DFT results

* zinc-blende InP (F-43m), Mn on In's site, charge -1, 5 unpaired electrons, no free-carrier scattering, 1e20 defects/cm³: PBEsol (partly with r2SCAN force constants) + T-matrix and Boltzmann transport (remark: the same calculation in r2SCAN missed its lab check on dopants that give free carriers; leaves out scattering by the defect's spin or reorientation; the change in the bonds probably reaches beyond the atoms calculated) mean phonon-defect scattering rate from the mass change alone (0.5 THz) 0.016 ns⁻¹, mean phonon-defect scattering rate from the mass change alone (1 THz) 0.32 ns⁻¹, mean phonon-defect scattering rate from the mass change alone (1.5 THz) 2.9 ns⁻¹, mean phonon-defect scattering rate from the mass change alone (2 THz) 20 ns⁻¹, mean phonon-defect scattering rate from the mass change alone (3 THz) 48 ns⁻¹
* β-Si3N4, B atom occupying a Si lattice site, defects of charge -1 at 1 × 10²⁰ cm⁻³, no scattering by free electrons or holes: HSE06 (partly with r2SCAN force constants) + T-matrix and Boltzmann transport (remark: the same calculation in r2SCAN missed its lab check on dopants that give free carriers; this method makes the pure crystal's conductivity far too high) mean phonon-defect scattering rate from the mass change alone (2 THz) 0.046 ns⁻¹, mean phonon-defect scattering rate from the mass change alone (3 THz) 0.30 ns⁻¹, mean phonon-defect scattering rate from the mass change alone (4 THz) 0.72 ns⁻¹, mean phonon-defect scattering rate from the mass change alone (6 THz) 3.9 ns⁻¹, mean phonon-defect scattering rate from the mass change alone (8 THz) 13 ns⁻¹, mean phonon-defect scattering rate from the mass change alone (12 THz) 22 ns⁻¹
* wurtzite GaN, Cd atom occupying a Ga lattice site, defects of charge -1 at 1 × 10²⁰ cm⁻³, no scattering by free electrons or holes: PBEsol (partly with r2SCAN force constants) + T-matrix and Boltzmann transport (remark: the same calculation in r2SCAN missed its lab check on dopants that give free carriers) mean phonon-defect scattering rate from the mass change alone (1 THz) 0.019 ns⁻¹, mean phonon-defect scattering rate from the mass change alone (1.5 THz) 0.11 ns⁻¹, mean phonon-defect scattering rate from the mass change alone (2 THz) 0.41 ns⁻¹, mean phonon-defect scattering rate from the mass change alone (3 THz) 3.9 ns⁻¹, mean phonon-defect scattering rate from the mass change alone (4 THz) 31 ns⁻¹, mean phonon-defect scattering rate from the mass change alone (6 THz) 17 ns⁻¹
* diamond (C), substitutional Te atom, defects of charge +2 at 1 × 10²⁰ cm⁻³, no scattering by free electrons or holes: r2SCAN + T-matrix and Boltzmann transport (remark: this method missed its lab check on dopants that give free carriers) mean phonon-defect scattering rate from the mass change alone (4 THz) 7.7 ns⁻¹, mean phonon-defect scattering rate from the mass change alone (6 THz) 170 ns⁻¹, mean phonon-defect scattering rate from the mass change alone (8 THz) 810 ns⁻¹, mean phonon-defect scattering rate from the mass change alone (12 THz) 98 ns⁻¹, mean phonon-defect scattering rate from the mass change alone (16 THz) 59 ns⁻¹, mean phonon-defect scattering rate from the mass change alone (24 THz) 76 ns⁻¹
* 4H-SiC, Au atom occupying a C lattice site, 4H, hexagonal carbon site, +1 charge state, defect density 1e20 cm⁻³, electron-phonon scattering neglected: r2SCAN + T-matrix and Boltzmann transport (remark: this method missed its lab check on dopants that give free carriers) mean phonon-defect scattering rate from the mass change alone (2 THz) 5.2 ns⁻¹, mean phonon-defect scattering rate from the mass change alone (3 THz) 70 ns⁻¹, mean phonon-defect scattering rate from the mass change alone (4 THz) 860 ns⁻¹, mean phonon-defect scattering rate from the mass change alone (6 THz) 130 ns⁻¹, mean phonon-defect scattering rate from the mass change alone (8 THz) 62 ns⁻¹, mean phonon-defect scattering rate from the mass change alone (12 THz) 79 ns⁻¹
* wurtzite ZnO, Zr atom occupying a Zn lattice site, defects of charge +2 at 1 × 10²⁰ cm⁻³, no scattering by free electrons or holes: r2SCAN + T-matrix and Boltzmann transport (remark: this method missed its lab check on dopants that give free carriers; the change in the bonds probably reaches beyond the atoms calculated) mean phonon-defect scattering rate from the mass change alone (1.5 THz) 0.18 ns⁻¹, mean phonon-defect scattering rate from the mass change alone (2 THz) 0.80 ns⁻¹, mean phonon-defect scattering rate from the mass change alone (3 THz) 8.6 ns⁻¹, mean phonon-defect scattering rate from the mass change alone (4 THz) 7.4 ns⁻¹
* BN (F-43m), Cr on B's site, charge +1, 2 unpaired electrons, no free-carrier scattering, 1e20 defects/cm³: HSE06 (partly with r2SCAN force constants) + T-matrix and Boltzmann transport (remark: the same calculation in r2SCAN missed its lab check on dopants that give free carriers; leaves out scattering by the defect's spin or reorientation; from a small supercell, whose images affect the defect strongly) mean phonon-defect scattering rate from the mass change alone (3 THz) 0.27 ns⁻¹, mean phonon-defect scattering rate from the mass change alone (4 THz) 0.99 ns⁻¹, mean phonon-defect scattering rate from the mass change alone (6 THz) 8.4 ns⁻¹, mean phonon-defect scattering rate from the mass change alone (8 THz) 68 ns⁻¹, mean phonon-defect scattering rate from the mass change alone (12 THz) 190 ns⁻¹, mean phonon-defect scattering rate from the mass change alone (16 THz) 73 ns⁻¹
* β-Ga2O3 (C2/m, no. 12), Zn atom occupying a Ga lattice site, tetrahedral Ga position, defect charge -1, defect conc. 1E20/cm³, carrier–phonon scattering omitted: HSE06 (partly with r2SCAN force constants) + T-matrix and Boltzmann transport (remark: the same calculation in r2SCAN missed its lab check on dopants that give free carriers; the longest shear waves are probably too slow) mean phonon-defect scattering rate from the mass change alone (1 THz) 0.00030 ns⁻¹
* wurtzite AlN (P63mc, no. 186), Cl atom occupying a N lattice site, defects of charge +2 at 1 × 10²⁰ cm⁻³, no scattering by free electrons or holes: PBEsol (partly with r2SCAN force constants) + T-matrix and Boltzmann transport (remark: the same calculation in r2SCAN missed its lab check on dopants that give free carriers) mean phonon-defect scattering rate from the mass change alone (2 THz) 0.088 ns⁻¹, mean phonon-defect scattering rate from the mass change alone (3 THz) 0.49 ns⁻¹, mean phonon-defect scattering rate from the mass change alone (4 THz) 1.8 ns⁻¹, mean phonon-defect scattering rate from the mass change alone (6 THz) 18 ns⁻¹, mean phonon-defect scattering rate from the mass change alone (8 THz) 24 ns⁻¹, mean phonon-defect scattering rate from the mass change alone (12 THz) 21 ns⁻¹
* ZnInGaO4 (R3m, no. 160), Ta atom occupying a Zn lattice site, ordered model, q = +3, n_def = 1×10²⁰ cm⁻³, without phonon-carrier scattering: HSE06 (partly with r2SCAN force constants) + T-matrix and Boltzmann transport (remark: the same calculation in r2SCAN missed its lab check on dopants that give free carriers; the real, disordered material conducts heat much less well) mean phonon-defect scattering rate from the mass change alone (0.5 THz) 0.016 ns⁻¹, mean phonon-defect scattering rate from the mass change alone (1 THz) 0.32 ns⁻¹, mean phonon-defect scattering rate from the mass change alone (1.5 THz) 2.7 ns⁻¹, mean phonon-defect scattering rate from the mass change alone (2 THz) 26 ns⁻¹, mean phonon-defect scattering rate from the mass change alone (3 THz) 40 ns⁻¹, mean phonon-defect scattering rate from the mass change alone (4 THz) 47 ns⁻¹
* monoclinic HfO2 (P21/c), P on Hf's site, charge -1, P relaxed off the site, no free-carrier scattering, 1e20 defects/cm³: HSE06 (partly with r2SCAN force constants) + T-matrix and Boltzmann transport (remark: the same calculation in r2SCAN missed its lab check on dopants that give free carriers; the host's anharmonic force constants fit less well than usual) mean phonon-defect scattering rate from the mass change alone (1.5 THz) 0.68 ns⁻¹, mean phonon-defect scattering rate from the mass change alone (2 THz) 2.1 ns⁻¹, mean phonon-defect scattering rate from the mass change alone (3 THz) 12 ns⁻¹, mean phonon-defect scattering rate from the mass change alone (4 THz) 37 ns⁻¹, mean phonon-defect scattering rate from the mass change alone (6 THz) 51 ns⁻¹, mean phonon-defect scattering rate from the mass change alone (8 THz) 20 ns⁻¹